KCaBiCl6 (space group P-31c) by r2SCAN+rVV10 shifted to the HSE06 gap => n∞ 1.79, high-frequency dielectric constant ε∞ 3.21, refractive index at a wavelength of 589 nm 1.84, optical birefringence (λ → ∞) 0.030, double refraction for 589 nm light 0.033, Abbe coefficient 24
EuLiCs2Br6 (space group Fm-3m, #225) by r2SCAN+rVV10 shifted to the HSE06 gap => n∞ 1.96, high-frequency dielectric constant ε∞ 3.84, refractive index at a wavelength of 589 nm 1.57, direct absorption edge (α = 1 μm⁻¹) 1.44 eV, computed offset of the absorption onset above the band gap 0.04 eV, direct absorption edge (α = 10 μm⁻¹) 1.71 eV
TlCsBr4 (space group P212121, #19) by r2SCAN+rVV10 shifted to the HSE06 gap => n∞ 1.95, high-frequency dielectric constant ε∞ 3.82, refractive index at a wavelength of 589 nm 2.07, optical birefringence (λ → ∞) 0.031, double refraction for 589 nm light 0.030, Abbe coefficient 8.9
Cd3BeTe4 (space group I-42m) by r2SCAN+rVV10 shifted to the HSE06 gap => n∞ 2.68, high-frequency dielectric constant ε∞ 7.21, refractive index at a wavelength of 589 nm 3.05, optical birefringence (λ → ∞) 0.024, double refraction for 589 nm light 0.070, direct absorption edge (α = 1 μm⁻¹) 2.12 eV
Mo2FeCsO8 (space group P-3, #147) by r2SCAN+U shifted to the HSE06 gap => n∞ 1.89, high-frequency dielectric constant ε∞ 3.57, refractive index at a wavelength of 589 nm 1.94, optical birefringence (λ → ∞) 0.011, double refraction for 589 nm light 0.008, Abbe coefficient 22
IrLiNa2Br6 (space group R3, #146) by r2SCAN+rVV10 shifted to the HSE06 gap => n∞ 1.91, high-frequency dielectric constant ε∞ 3.64, refractive index at a wavelength of 589 nm 1.97, optical birefringence (λ → ∞) 0.018, double refraction for 589 nm light 0.024, Abbe coefficient 19
Cd2PO5H (space group P-1, #2) by r2SCAN shifted to the HSE06 gap => n∞ 1.68, high-frequency dielectric constant ε∞ 2.83, refractive index at a wavelength of 589 nm 1.70, optical birefringence (λ → ∞) 0.036, double refraction for 589 nm light 0.039, Abbe coefficient 49
CeSrNaBr6 (space group P-31c, #163) by r2SCAN+U shifted to the HSE06 gap => n∞ 1.66, high-frequency dielectric constant ε∞ 2.74, refractive index at a wavelength of 589 nm 1.68, optical birefringence (λ → ∞) 0.011, double refraction for 589 nm light 0.011, Abbe coefficient 49
BiZrO4 (space group P-1) by r2SCAN shifted to the HSE06 gap => n∞ 2.30, high-frequency dielectric constant ε∞ 5.27, refractive index at a wavelength of 589 nm 2.43, optical birefringence (λ → ∞) 0.090, double refraction for 589 nm light 0.119, direct absorption edge (α = 1 μm⁻¹) 2.59 eV
Co2VS3 (space group P21/m) by r2SCAN+rVV10 shifted to the HSE06 gap => n∞ 3.92, high-frequency dielectric constant ε∞ 15.4, refractive index at a wavelength of 589 nm 3.67, optical birefringence (λ → ∞) 1.715, double refraction for 589 nm light 0.263, direct absorption edge (α = 1 μm⁻¹) 0.98 eV
C16H16Cl2N4O6 (space group P-1, #2) by r2SCAN+rVV10 shifted to the HSE06 gap => n∞ 1.77, high-frequency dielectric constant ε∞ 3.12, refractive index at a wavelength of 589 nm 1.83, optical birefringence (λ → ∞) 0.380, double refraction for 589 nm light 0.440, Abbe coefficient 17
LiAcBiH (space group P3m1) by r2SCAN shifted to the HSE06 gap + spin-orbit coupling => n∞ 3.32, high-frequency dielectric constant ε∞ 11.0, refractive index at a wavelength of 589 nm 4.88, optical birefringence (λ → ∞) 0.116, double refraction for 589 nm light 0.358, direct absorption edge (α = 1 μm⁻¹) 1.74 eV